When tetragonal VMnAl intermetallic in I4mm is calculated with HSE06, the elastic Debye temperature is 658.7 K. When ZrIr2Ni in P4/mmm is calculated with PBEsol, the elastic Debye temperature is 400.9 K. When hexagonal Ag3Al intermetallic in P-6m2 is calculated with r2SCAN, the elastic Debye temperature is 270.4 K. When rhombohedral Be2Se4TeZn3 in R3m is calculated with PBEsol, the elastic Debye temperature is 307.1 K. We ran PBEsol on tetragonal AlCl2F2K in P4/mmm and found that its elastic Debye temperature is 453.4 K. We ran HSE06 on tetragonal ZrIn2Ga intermetallic in I4/mmm and found that its elastic Debye temperature is 344.9 K. When orthorhombic AsPRh3 in I2_12_12_1 is calculated with PET-MAD-S 1.6 (machine-learned potential), the elastic Debye temperature is 268.0 K. When monoclinic Al2B2GaN5 in Cm is calculated with PET-MAD-S 1.6 (machine-learned potential), the elastic Debye temperature is 1016 K. We ran HSE06 on monoclinic La2O2Sr2Te3 in C2/m and found that its elastic Debye temperature is 187.6 K. We ran HSE06 on cubic NP3Sc4 in Pm-3m and found that its elastic Debye temperature is 625.1 K. When tetragonal In2SbTe in P4/mmm is calculated with HSE06, the elastic Debye temperature is 211.6 K. We ran PBEsol on Ge3C in P-3m1 and found that its elastic Debye temperature is 380.7 K. When CaNbVO6 in Cm is calculated with PET-OMat-S+D3(BJ) (machine-learned potential), the elastic Debye temperature is 490.6 K. When Zr4AlB7 in P-6m2 is calculated with PET-OMAD-S (machine-learned potential), the elastic Debye temperature is 793.3 K. When tetragonal Pt2AuCu intermetallic in P4mm is calculated with PBEsol, the elastic Debye temperature is 256.9 K. We ran PBEsol on rhombohedral CsF6Rb2Sb in R3 and found that its elastic Debye temperature is 159.4 K. When Rb2TeBr4I2 in I4/m is calculated with PBEsol, the elastic Debye temperature is 102.0 K. When orthorhombic NbAuPd intermetallic in Cmme is calculated with PBEsol (remark: doubtful: it relaxed to a cell whose proportions differ from the given one's by over 8%), the elastic Debye temperature is 246.7 K. When tetragonal WRuCo2 intermetallic in P4/mmm is calculated with PBEsol, the elastic Debye temperature is 515.2 K. When orthorhombic AsBa2O7Sb in Imma is calculated with SevenNet-l3i5 (machine-learned potential), the elastic Debye temperature is 467.6 K. When rhombohedral lithium potassium bismuth bromide (LiK2BiBr6) in R3 is calculated with PBEsol, the elastic Debye temperature is 120.5 K. When tetragonal TaPd2Pt intermetallic in P4/mmm is calculated with PBEsol, the elastic Debye temperature is 277.3 K. When tetragonal Mg2NiAg intermetallic in P4/mmm is calculated with PBEsol, the elastic Debye temperature is 317.0 K. When orthorhombic Al3Au2HfPtTi2 in Amm2 is calculated with PBEsol, the elastic Debye temperature is 325.9 K.